## Ru2PdPtO8 (#71)
r2SCAN results
mean distance from Pt to its 6 nearest neighbours: 1.994 Å

## Ba8PdPtP2 (#12)
r2SCAN results
mean distance from Pt to its 6 nearest neighbours: 3.164 Å
mean distance from Pd to its 6 nearest neighbours: 3.198 Å

## Ca2RuPtO6 (#12)
r2SCAN results
mean distance from Pt to its 6 nearest neighbours: 2.039 Å
mean distance from Ru to its 6 nearest neighbours: 2.019 Å